Q: What does PBEsol give for scandium-site niobium in NiAs-type scandium monotelluride (substituted fraction x = 1/24)?
A: The DOS within ~0.4 eV of E_F is 0.777 states/eV per atom.

Task: estimate the PBEsol result for arsenic-site phosphorus in Pd3As in P1 (substituted fraction x = 1/8).
Answer: DOS within ~0.4 eV of E_F 0.426 states/eV per atom

Q: What does HSE06 give for the (010) surface plane of Ti5Ge in Cmmm (19.1 Å thick film)?
A: The DOS within ~0.2 eV of E_F is 0.774 states/eV per atom.

Task: estimate the r2SCAN result for a neutral Ga-on-In antisite in InGaTe3 in P1 (30-atom cell).
Answer: average outward displacement of the defect's nearest neighbors -0.160 Å and largest displacement magnitude among host-lattice atoms 0.207 Å

Q: What does PET-OMat-S (machine-learned potential) give for AgCdTi4 in Pmmn?
A: The atomic volume is 17.8 A^3/atom.

Q: What does r²SCAN+D3(BJ)+SOC give for selenium-site sulfur in HgK2GeSe4 in I-42m (substituted fraction x = 1/16) (remark: doubtful: it includes the strain energy of another functional's geometry)?
A: The energy of substitution is -0.19 eV.

Task: estimate the HSE06+D3(BJ) result for iron-site manganese (site 1 of 2) in ferric chloride (FeCl3) in P1 (substituted fraction x = 1/8).
Answer: calculated width of the largest electronic gap close to E_F 2.138 eV, calculated HOMO-LUMO energy gap ΔE_HL 2.138 eV, total spin magnetic moment of the cell 1 Bohr magnetons and max. atomic spin moment m_s 3.984 Bohr magnetons

Task: estimate the r²SCAN+D3(BJ) result for In8BiAs9 in R3m (far pair) (remark: doubtful).
Answer: total spin magnetic moment of the cell 0.250 Bohr magnetons and max. atomic spin moment m_s 0.023 Bohr magnetons

Q: What does r2SCAN give for the (0001) surface plane of Zr4Mg3 in P63/m (12.4 Å thick film)?
A: The DOS within ~0.2 eV of E_F is 0.993 states/eV per atom.

Task: estimate the HSE06 result for a neutral barium vacancy in Lu2Ba2O5 in Ima2 (36 atoms per supercell) (remark: doubtful).
Answer: total spin magnetic moment of the cell 2 Bohr magnetons

Q: What does PBEsol give for a thin film exposing the (110) face of tin arsenide (SnAs) (ca. 12 Å thick, outermost tin exchanged for aluminum)?
A: The mean distance to the closest neighbouring atom is 2.654 Å, the z_max − z_min of the atomic positions is 10.01 Å and the nearest-neighbour distance from a substitution site to the rest of the slab is 2.496 Å.

Q: What does PBEsol give for the (111) surface plane of L12-ordered Cu3Ag (6.4 Å thick film)?
A: The vacuum work function is 4.89 eV.

Task: estimate the PBEsol result for Ca substituting for Pu in PuNiGa in P31m (1 in 9) (remark: not the ground state).
Answer: energy of substitution 0.44 eV

Q: What does HSEsol give for the (001) surface plane of beryllium diphosphide (BeP2) in P41212 (8.5 Å thick film) (remark: doubtful: it includes the strain energy of another functional's geometry)?
A: The γ_surf is 0.89 J/m^2.

Task: estimate the r²SCAN+rVV10 result for a 2D slab of SrGe2P2 in R-3m (2L).
Answer: conduction band minimum below the vacuum level 3.92 eV

Q: What does HSE12s give for PtLaMg in P31m?
A: The DOS within ~0.4 eV of E_F is 0.623 states/eV per atom.

Q: What does r²SCAN+SOC give for AgZr4 in I4/mmm?
A: The DOS within ~0.4 eV of E_F is 0.955 states/eV per atom.

Task: estimate the HSE06 result for mercury-site indium in copper(I) tetraiodomercurate(II) (Cu2HgI4) in P-42m (substituted fraction x = 1/4) (remark: doubtful: it includes the strain energy of another functional's geometry).
Answer: energy of substitution 0.23 eV

Q: What does HSE06 give for the (11-20) surface of In3GaP2Sb2 in R3m (6.5 Å film)?
A: The calculated band gap E_g is 0.95 eV.

Task: estimate the HSE06 result for a neutral tantalum-on-tungsten antisite (site 2 of 2) in W3TaTi2N6 in Pmm2 (24 atoms per supercell).
Answer: DOS within ~0.4 eV of E_F 0.086 states/eV per atom

Q: What does HSE12 give for the (10-11) surface of IrPd2Sn4 in R-3m (10.8 Å film)?
A: The DOS within ~0.2 eV of E_F is 0.379 states/eV per atom.

Task: estimate the MACE-MPA-0 (machine-learned potential) result for Ga4Al4Ti4CdLi3 in Fmm2.
Answer: formation energy from the elements -0.31 eV per atom

Task: estimate the HSE06+D3(BJ) result for sulfur-site oxygen (site 10 of 10) in W3Ta2S10 in P1 (substituted fraction x = 1/20).
Answer: DOS within ~0.4 eV of E_F 0.182 states/eV per atom

Q: What does BEEF-vdW give for In substituting for Si in Mg2GeSiN4 in Pmn21 (1 in 4)?
A: The total spin magnetic moment of the cell is 0.999 Bohr magnetons and the max. atomic spin moment m_s is 0.143 Bohr magnetons.